DFT results

crystal & symmetry & case & functional & remark & magnetic moment [μB per atom] \\
\hline
CoFe2Mn2 & Cm & (010) surface plane, 3.6 Å thick film & DFT-r2SCAN & - & 3.01 \\
L12 Cu3Fe & Pm-3m & - & DFT-r2SCAN & not the ground state & 0.74 \\
Co2Sb & P4/nmm & (100) surface plane, 7.4 Å thick film & DFT (LDA) & - & 0.68 \\
FeB & Pnma & (001) surface plane, 3.9 Å thick film & DFT (LDA) & - & 0.94 \\
CuCo2 & P-3m1 & (10-10) surface plane, 4.3 Å thick film & DFT-PBEsol & - & 1.17 \\
Cu2Ni3Co2 & R3m & (11-20) surface plane, 3.7 Å thick film & DFT-PBE & - & 0.85 \\
FePS3 & C2/m & - & DFT (LDA) & - & 0.71 \\
Mn3VO8 & R-3m & sheet, 1L & DFT-PBE & - & 0.83 \\
VNbO4 & I41md & (110) surface plane, 4.7 Å thick film & DFT-r2SCAN & - & 0.33 \\
FeNi & - & (101) film, film thickness ~10 Å, {111}-oriented with respect to the parent cubic axes & DFT-PBE & - & 1.69 \\
MnTe2 & Pa-3 & - & DFT-PBEsol & - & 0.36 \\
Fe6LiGe4 & R-3m & - & DFT (LDA) & - & 0.81 \\
MnVO4 & Cmmm & - & DFT (LDA) & - & 0.49 \\
Fe2Cr3 & C2/m & (100) surface plane, 5.7 Å thick film & DFT (LDA) & - & 0.39 \\
NiCoB & Fmmm & (110) surface plane, 5.3 Å thick film & DFT-PBEsol & - & 0.31 \\
FeCo2 & - & (001) film, about 8 Å thick ({0001} on the underlying hexagonal axes), with Ru for the outermost Fe & WC & - & 1.45 \\
CsCl-type CoHf & - & (110) surface plane, 13.2 Å thick film & DFT-PBEsol & not the ground state; doubtful & 0.15 \\
Gd2O2Se & I4/mmm & - & DFT-PBEsol & - & 2.80 \\
CoFeB & Fmmm & - & DFT-PBE & - & 0.92 \\
MnO & - & (001) film, approx. thickness 11 Å, Co instead of the outermost Mn & DFT-PBEsol & - & 1.86 \\
In2NiO4 spinel & - & - & DFT-PBEsol & - & 0.29 \\
Fe3Co2 & Fmmm & - & DFT-PBEsol & doubtful & 1.62 \\
Co2InSb & P21 & (100) surface, 14.8 Å film & DFT-PBEsol & - & 0.20 \\
Ni & - & (111) film, about 10 Å thick, with Au for the outermost Ni & DFT-PBEsol & - & 0.38 \\